DFT results

compound & space group & case & theory & average DOS within approximately ±0.4 eV of the Fermi level [states/eV per atom] \\
\hline
AgCu6 & R-3 & In substituting for Ag, 1 in 4 & DFT-HSE06 & 0.228 \\
Al5CuZr2 & Pbam, orthorhombic & - & DFT (LDA) & 0.273 \\